DFT results

optPBE-vdW gives BaAuAgSnGe (space group C2, No. 5) (remark: doubtful: the cell and its end members may not have kept one structure) a formation energy referenced to the I-4m2 phases of BaAuAgGe₂ and BaAuAgSn₂ of 6.302 meV/atom.

HISS+SOC predicts that Ba₂Au₂Ag₂Sn₃Ge (space group C2, No. 5) (remark: doubtful: the cell and its end members may not have kept one structure) has a formation energy referenced to the I-4m2 phases of BaAuAgGe₂ and BaAuAgSn₂ of -7.575 meV/atom.